First-principles data

ordered Ga₀.₅Al₀.₅As (No. 11) by PET-OMAD-S (machine-learned potential) → θ_D from elastic constants 303.6 K
F1 N1 Sr2 (No. 166) by PBEsol → volume 18 A^3/atom
W3Mo (Pm-3n) by PBEsol+DMFT → theoretical band-gap energy 0.0 eV
Ca1 Si1 Sr1 (No. 216) by PBEsol → enthalpy of formation -0.4 eV/atom
Hf1 Mo1 N2 (No. 59) by r2SCAN → density of states N(E) averaged over approximately E_F ± 0.2 eV 0.507 states/eV per atom
ordered Sn₀.₄Ge₀.₆ (No. 74) by AM05 → density of states N(E) averaged over approximately E_F ± 0.2 eV 0.091 states/eV per atom
half-Heusler ScPtSb, (110) plane strained biaxially by -3% by HSE06 → theoretical minimum direct band gap 1.320 eV
As1 Ga4 In2 N1 P4 (No. 1), (100) plane strained biaxially by +1% by HSE06 → theoretical minimum direct band gap 0.949 eV, strain energy per atom 2.023 meV per atom, direction-averaged in-plane stress σ_ip (positive for tension) 1.562 GPa
zinc-blende AlP, +1% axial strain in the [110] direction by PBEsol → volume 21 A^3/atom
Ge1 Te8 Ti3 (No. 3) by r2SCAN → volume 28 A^3/atom
C3 Sn5 (No. 160) by r2SCAN (remark: without LO-TO splitting) → highest-frequency Γ mode without LO–TO splitting 1008 cm⁻¹
As3 Ga1 In6 Sb4 (No. 8), pressurized to 1 GPa by r2SCAN → maximum distance from As to its first-shell neighbors 2.669 Å, volumetric strain -1.927 %
Ge1 O8 Pb2 Si1 (No. 12) by r2SCAN → direction-averaged hole mass m_h (harmonic mean) 4.088 m_0
Mo2Sn3Pb (Fmm2) by r2SCAN → lattice parameter a 5.441 Å, cell parameter along the b axis 9.731 Å, c-axis length 9.636 Å, calculated density 9.831 g/cm³, average nearest-neighbor distance 2.852 Å
Cu2 S2 Se1 Sn1 Te1 Zn1 (No. 8) by LDA → enthalpy of formation -0.4 eV/atom
La1 Y4 (No. 87) by PBEsol → volume 32 A^3/atom
Ba1 O1 S1 Zn1 (No. 186) by PBEsol → theoretical minimum direct band gap 2.338 eV
Mg2 Nb1 O6 Sc1 (No. 146) by r2SCAN (remark: doubtful) → electron band mass 2.18 m_0
L12 CrPd₃, -0.5% axial strain in the [001] direction by r2SCAN → calculated density 10.45 g/cm³, average nearest-neighbor distance 2.749 Å, smallest first-neighbour distance of palladium 2.749 Å, maximum distance from Pd to its first-shell neighbors 2.759 Å, mean lateral strain ε_lat 0.204 %
Au1 Br3 Cs2 Rb2 (No. 65) by BEEF-vdW (remark: doubtful) → electron band mass 0.69 m_0
Na1 O3 Ta1 (No. 148) by PBEsol → lowest optical-branch frequency at the BZ center (negative for an imaginary mode) 112.0 cm⁻¹, average κ_L at room temperature 4.704 W/(m·K), κ_lat ⊥ c at room temperature 5.889 W/(m·K), Tr(κ_L)/3 at room temperature with zero isotopic mass variance 4.705 W/(m·K)
Ca1 Ge1 Pt2 Ti1 (No. 119) by PET-OMat-S (machine-learned potential) → isotropic shear modulus μ (Hill approximation) 25.74 GPa, Young's modulus E in the Hill approximation 71.54 GPa, C11 116.5 GPa, C12 97.17 GPa, C13 96.74 GPa, C33 180.2 GPa
Rh3 Ti5 (No. 123) by r2SCAN → enthalpy of formation -0.7 eV/atom
Al3Ga2As5 (Imm2) by PBE0 → lowest optical-branch frequency at the BZ center (negative for an imaginary mode) 68.61 cm⁻¹